First-principles data

tantalum chromium tungsten nitride Ta4CrW3N4 (space group I4mm, no. 107), +3% biaxial strain in the (001) plane, other dimensions held
functional: PBEsol+DMFT
max. long-lived d moment (PM state): 0.151 μ_B
largest instantaneous d-shell moment m_inst: 1.865 μ_B
mass enhancement m*/m: 1.060

Ni3Fe intermetallic (space group Pmmm, no. 47)
functional: PBEsol+DMFT
max. long-lived d moment (PM state): 2.410 μ_B
largest instantaneous d-shell moment m_inst: 2.686 μ_B

Mn2RuGa3 (space group P4/mmm)
functional: PBEsol+DMFT
max. long-lived d moment (PM state): 3.038 μ_B
largest instantaneous d-shell moment m_inst: 3.305 μ_B

niobium molybdenum chromium nitride NbMo2CrN4 (space group P3m1, no. 156)
functional: PBEsol+DMFT
max. long-lived d moment (PM state): 1.760 μ_B
largest instantaneous d-shell moment m_inst: 2.417 μ_B

manganese bismuth antimonide Mn2BiSb3 (space group Fmm2, no. 42), on the lattice of Ti2BiSb3
functional: PBEsol+DMFT
max. long-lived d moment (PM state): 3.247 μ_B
largest instantaneous d-shell moment m_inst: 3.462 μ_B

Co5Si3 (space group Cmmm)
functional: PBEsol+DMFT
max. long-lived d moment (PM state): 0.291 μ_B
largest instantaneous d-shell moment m_inst: 1.404 μ_B
mass enhancement m*/m: 1.483

Ni5Cu intermetallic (space group P-6m2, no. 187)
functional: PBEsol+DMFT
max. long-lived d moment (PM state): 0.337 μ_B
largest instantaneous d-shell moment m_inst: 1.041 μ_B
mass enhancement m*/m: 2.315

FeRu4In5 (space group P4/mmm), at 10 GPa
functional: PBEsol+DMFT
max. long-lived d moment (PM state): 1.829 μ_B
largest instantaneous d-shell moment m_inst: 2.300 μ_B
mass enhancement m*/m: 2.455